Calculated properties

| formula | symmetry | case | method | remark | result |
|---|---|---|---|---|---|
| Nb2MoRu | P4/mmm | - | vdW-DF-cx | - | volume per atom 16 Å3/atom |
| CdPb3Sn2Se6 | Pm | at 3 GPa | DFT-PBEsol | without LO-TO splitting | highest Γ-point phonon frequency 169 cm⁻¹ |
| ordered Mg0.5Zn0.5O | P-4m2 | at 15 GPa | PET-OMat-S (machine-learned potential) | - | volume per atom 11 Å3/atom |
| tetragonal YNbO4 | I41/a | -1.5% uniaxial strain along [001] | DFT-PBEsol | - | lowest zone-centre optic mode frequency (negative when imaginary) 107.7 cm⁻¹; orientationally averaged electronic relative permittivity ε_r,∞ 4.903; long-wavelength refractive index n_∞ averaged over polarisation directions 2.214; optical anisotropy Δn (n_e − n_o) -0.072 |
| NaLiIn2O4 | I-4 | - | r²SCAN+D3(BJ) | - | static k value 7 |
| RuNi3Si8 | Pm-3m | under biaxial strain of +2.4% in the (001) plane | MACE-MPA-0 (machine-learned potential) | - | energy difference ΔE with respect to the unstrained lattice 6.717 meV per atom; average of the two in-plane principal stresses (tension taken as positive) 3.401 GPa |
| LaInSe2 | P2_1/m | - | DFT-r2SCAN | - | lowest zone-centre optic mode frequency (negative when imaginary) 47.38 cm⁻¹; orientationally averaged electronic relative permittivity ε_r,∞ 11.09; long-wavelength refractive index n_∞ averaged over polarisation directions 3.330 |
| CsKSe | R-3m | - | PET-OMat-S (machine-learned potential) | - | bulk modulus B 12 GPa |